BaIrS2 (Cmcm) by HSE12+SOC => density of states within about 0.4 eV of the Fermi level 0.320 states/eV per atom
CaMgLa2Ga8 (No. 115), SL with (m, n) = (1, 1) by r²SCAN+SOC => density of states within about 0.4 eV of the Fermi level 0.521 states/eV per atom
Rh6CoNi (No. 123), SL with (m, n) = (1, 1) by PBEsol+SOC => density of states within about 0.4 eV of the Fermi level 1.476 states/eV per atom, largest spin moment on one atom 1.783 μB, largest orbital moment on one atom, in size 0.074 μB
Cu2Sn (No. 62) by MS-B86bl => density of states within about 0.4 eV of the Fermi level 0.300 states/eV per atom
Pt2Si (No. 139) by rMGGAC => density of states within about 0.4 eV of the Fermi level 0.260 states/eV per atom
CoAlGe (No. 129) by WC => density of states within about 0.4 eV of the Fermi level 0.486 states/eV per atom, spin polarisation near the Fermi level 11.24 %, largest spin moment on one atom 0.363 μB
Ba2MgCu3Sb2P2 (No. 25), SL with (m, n) = (1, 1) by DFT-LDA => density of states within about 0.4 eV of the Fermi level 0.197 states/eV per atom
Pt6AgAu (P4/mmm), 1 + 1 superlattice by TM => density of states within about 0.4 eV of the Fermi level 0.951 states/eV per atom